Simulation summary

At the r²SCAN ΔSCF on r²SCAN+rVV10 geometries level, a surface Ti atom (bonded to 6 O; 1.5 Å below the adsorbate-free surface's top heavy atom) beside the adsorbed product of the step O-Ti(OMe)3* + H2O → O-Ti(OH)(OMe)2* + MeOH (earlier: Ti(OMe)4 monomer binds at O-H and loses OMe as MeOH) on hydroxylated anatase TiO2(001), with 4.7 terminal OH per nm² (coverage 0.78 per nm²) (remark: its lab check passed, but had no case like this; the real surface's full reconstruction is left out; the product may have lower forms; less sure for a transition metal in a compound) shows a Ti 2p3/2 relative binding energy (substrate line set to zero) of 0.02 eV, an initial-state Ti 2p3/2 chemical shift referenced to the substrate signal of -0.16 eV and a final-state contribution to the Ti 2p3/2 core-level shift relative to the substrate peak of 0.18 eV.
According to RPBE ΔSCF on r²SCAN+rVV10 geometries, a surface Ti atom (bonded to H and 8 Si, and to Si of the adsorbate; level with the adsorbate-free surface's top heavy atom; one of 2 alike) beside reacted SiH3Cl (split into SiH3 (on Si and Ti) and Cl (on Ti)) on clean C54-TiSi₂(001) (coverage 0.64 per nm²) (remark: its lab check passed, but had no case like this; the thin slab distorts; the surface is metastable, as it has a lower form; other products may be lower) has a Ti 2p3/2 relative binding energy (substrate line set to zero) of 0.48 eV.
According to RPBE ΔSCF on r²SCAN+rVV10 geometries, a surface Ti atom (bonded to 5 N, and to Cl of the adsorbate; level with the adsorbate-free surface's top heavy atom; one of 2 alike) beside intact adsorbed SOCl2 on clean TiN(100) (coverage 0.86 per nm²) (remark: its lab check passed, but had no case like this; partly dissociated, with a bond stretched by over 18%; at best metastable, as a reacted form is lower) has a Ti 2p3/2 relative binding energy (substrate line set to zero) of 0.24 eV.
According to PBEsol ΔSCF on r²SCAN+rVV10 geometries, a Ti atom (bonded to 4 I, and to 3 O of the surface) of intact adsorbed TiI4 on bare α-Al2O3(0001) (coverage 0.73 per nm²) (remark: not checked against measurements; partly dissociated, with a bond stretched by over 18%; at best metastable, as a reacted form is lower; less sure, as electrons probably drifted into a level that the hole pulls down; less sure for a transition metal in a compound) has a core-level Ti 2p3/2 binding-energy shift (relative to Ti bonded to 4 I in gaseous titanium tetraiodide) of -0.72 eV.
According to PBEsol ΔSCF on r²SCAN+rVV10 geometries, a Ti atom (in C6H18N3Ti; bonded to 3 N, and to 2 Co of the surface) of the adsorbed product of the step Ti(NMe2)4 → Ti(NMe2)3* + NMe2* on bare Co(0001) slab (coverage 1.19 per nm²) (remark: not checked against measurements; the product may have lower forms; less sure for a transition metal in a compound) has a core-level Ti 2p3/2 binding-energy shift (relative to Ti bonded to 4 N in gaseous Ti(NMe2)4, after adding the adsorbate-free surface's work function) of -0.46 eV.
At the r²SCAN ΔSCF on r²SCAN+rVV10 geometries level, a Ti atom (bonded to 4 Cl, and to 2 N of the surface) of intact adsorbed TiCl4 on clean GaN(101̄0) (coverage 1.01 per nm²) (remark: not checked against measurements; partly dissociated, with a bond stretched by over 18%; less sure, as electrons probably drifted into a level that the hole pulls down; less sure for a transition metal in a compound) shows a XPS chemical shift of Ti 2p3/2 vs. Ti bonded to 4 Cl in TiCl₄(g) of -2.97 eV and a screening term in ΔE_B(Ti 2p3/2) relative to Ti bound to 4 Cl in TiCl₄(g) of -2.69 eV.
At the RPBE ΔSCF on r²SCAN+rVV10 geometries level, a Ti atom (bonded to 4 O, and to 2 Ni of the surface) of intact adsorbed Ti(OMe)4 on bare NiSi(010), in the setting Pnma, whose b is the shortest axis (coverage 0.89 per nm²) (remark: not checked against measurements; the thin slab distorts; the surface is metastable, as it has a lower form; partly dissociated, with a bond stretched by over 18%; less sure for a transition metal in a compound) shows a core-level Ti 2p3/2 binding-energy shift (relative to Ti bonded to 4 O in gaseous Ti(OMe)4, after adding the adsorbate-free surface's work function) of -2.44 eV.